Within MACE-MPA-0 (machine-learned potential), a substitutional sodium impurity at the calcium site (site 3 of 3) in breyite (CaSiO$_3$) (1 in 6) is found to have a substitution energy of 3.78 eV. Within rVV10, a substitutional iron impurity at the antimony site (3-fold site) in monoclinic Sb$_2$AsS$_2$ [C2/m] (1 in 12) is found to have a substitution energy of 1.78 eV. Within r²SCAN, a substitutional lithium impurity at the indium site in beta-W-type InNb$_3$ (1 in 8) is found to have a substitution energy of 1.92 eV. Within WC, a substitutional phosphorus impurity at the nitrogen site (site 3 of 5) in triclinic AlGa$_7$N$_5$As$_3$ [P1] (1 in 10) (remark: doubtful: it includes the strain energy of another functional's geometry) is found to have a substitution energy of 0.51 eV. A substitutional arsenic impurity at the germanium site in chalcopyrite MgGeP$_2$ (1 in 8) was studied in r2SCAN+rVV10, where its substitution energy equals 1.51 eV. Within r²SCAN, a substitutional zirconium impurity at the hafnium site in tetragonal Co$_6$Hf$_2$B [P4/mmm] (1 in 8) is found to have a substitution energy of 0.19 eV. A substitutional silver impurity at the nickel site (next to 4 Co, 4 Fe and 4 Ni) in tetragonal Ni$_4$Co$_2$FeMn [P4mm] (1 in 16) was studied in PET-OMat-S (machine-learned potential), where its substitution energy equals 1.37 eV. A substitutional cobalt impurity at the nickel site in hexagonal NiNbB [P$\bar{6}$2m] (1 in 9) was studied in GGA-PBEsol, where its substitution energy equals -0.04 eV. A substitutional gallium impurity at the silicon site in tetragonal Cu$_2$MgSiS$_4$ [I$\bar{4}$2m] (1 in 4) was studied in r²SCAN, where its substitution energy equals 0.28 eV. Within GGA-PBEsol, a substitutional cobalt impurity at the zinc site in ilmenite-type ZnSiO$_3$ (1 in 8) is found to have a substitution energy of 1.98 eV. Within SCAN, Cd substituting for As in KAs4O6Br [P6/mmm] (1 in 12) (remark: doubtful: it includes the strain energy of another functional's geometry) is found to have a substitution energy of 2.37 eV. Within MACE-MPA-0 (machine-learned potential), a substitutional niobium impurity at the titanium site in hexagonal Ga$_6$Ti [P6$_3$/mmc] (1 in 6) is found to have a substitution energy of 0.44 eV. A substitutional magnesium impurity at the copper site in tetragonal Cu$_4$SrAs$_2$ [P4$_2$/mnm] (1 in 16) was studied in r²SCAN, where its substitution energy equals -0.62 eV. Within r²SCAN, a substitutional phosphorus impurity at the nitrogen site in rhombohedral AuHf$_3$N [R$\bar{3}$m] (1 in 7) (remark: doubtful) is found to have a substitution energy of 3.86 eV. Within HSE, a substitutional chlorine impurity at the carbon site (site 1 of 2) in rhombohedral Ti$_5$C$_4$O [R$\bar{3}$m] (1 in 16) is found to have a substitution energy of 1.53 eV. A substitutional niobium impurity at the tantalum site (site 4 of 4) in a sheet of WTa$_4$Se$_{10}$ (1 in 8) was studied in r2SCAN+SOC (remark: doubtful: it includes the strain energy of another functional's geometry), where its substitution energy equals -0.18 eV. Within r2SCAN+rVV10, Ru substituting for Si in orthorhombic SiS2 [Ibam] (1 in 16) is found to have a substitution energy of 3.01 eV. A substitutional iron impurity at the manganese site (site 2 of 2) in triclinic Bi$_2$MnS$_4$ [P$\bar{1}$] (1 in 4) was studied in r²SCAN (remark: not the ground state), where its substitution energy equals 1.49 eV. Zn substituting for Cu in CoCuAl [F-43m] (1 in 8) was studied in MACE-MPA-0 (machine-learned potential), where its substitution energy equals 0.08 eV. Within GGA-PBEsol, Ge substituting for Bi (site 2 of 2) in LiIrBi2O6 [R3] (1 in 6) is found to have a substitution energy of -0.01 eV. A substitutional hafnium impurity at the titanium site (site 2 of 2) in orthorhombic Ru$_2$TaTi [Cmmm] (1 in 6) was studied in r²SCAN, where its substitution energy equals 0.19 eV. Within DFT-LDA, a substitutional barium impurity at the potassium site in cubic RhKCs$_2$F$_6$ [Fm$\bar{3}$m] (1 in 4) (remark: doubtful: it includes the strain energy of another functional's geometry) is found to have a substitution energy of -0.78 eV. Within HSE, a substitutional nickel impurity at the platinum site in Cr3Si-type PtNb$_3$ (1 in 8) is found to have a substitution energy of 1.82 eV. A substitutional nickel impurity at the platinum site in cubic PtV$_7$ [Im$\bar{3}$m] (1 in 4) was studied in PET-OMat-S (machine-learned potential), where its substitution energy equals 1.33 eV. A substitutional antimony impurity at the tellurium site in monoclinic NbZrSe$_2$Te$_2$ [P2/m] (1 in 8) was studied in r2SCAN+D3(BJ)+SOC (remark: doubtful: it includes the strain energy of another functional's geometry), where its substitution energy equals 1.15 eV. Within HSE, a substitutional cadmium impurity at the aluminum site (site 2 of 2) in monoclinic Al$_2$In$_4$NP$_5$ [Pm] (1 in 4) is found to have a substitution energy of 2.26 eV. A substitutional fluorine impurity at the nitrogen site (site 4 of 4) in trigonal RuMo$_7$N$_8$ [P3m1] (1 in 16) was studied in OFR2 (remark: doubtful: it includes the strain energy of another functional's geometry), where its substitution energy equals 0.79 eV. Within vdW-DF3-opt2, Zn substituting for Ca in Ca3N2 [R-3c] (1 in 18) is found to have a substitution energy of 1.52 eV. A substitutional tin impurity at the aluminum site (site 4 of 4) in trigonal Al$_8$Mg$_3$Ca [P3m1] (1 in 24) was studied in DFT-LDA (remark: doubtful: it includes the strain energy of another functional's geometry), where its substitution energy equals 0.23 eV. A substitutional lutetium impurity at the yttrium site (17-fold site) in monoclinic Ga$_8$Ag$_3$Y$_3$ [C2/m] (1 in 6) was studied in r2SCAN+SOC (remark: doubtful: it includes the strain energy of another functional's geometry), where its substitution energy equals 0.38 eV. Within PET-OMat-S (machine-learned potential), a substitutional tantalum impurity at the vanadium site in cubic WV$_4$Ti [F$\bar{4}$3m] (1 in 16) is found to have a substitution energy of 0.56 eV. W substituting for Ti (site 2 of 3) in Ti3TaGa2N2 [P3m1] (1 in 12) was studied in r2SCAN+rVV10, where its substitution energy equals 2.41 eV.